Computed values

| crystal | space group | functional | net magnetic moment [μB/atom] |
|---|---|---|---|
| Ce2Ni3CuSi4 | P-4m2 | r2SCAN | 0.00 |
| EuGePd | P2<sub>1</sub>/c, monoclinic | r2SCAN | 0.00 |
| Eu<sub>2</sub>InO<sub>7</sub>Sb | Imma, orthorhombic | r2SCAN | 1.09 |
| Na<sub>2</sub>Pd<sub>2</sub>Se<sub>4</sub>U | C2/m, monoclinic | r2SCAN | 0.00 |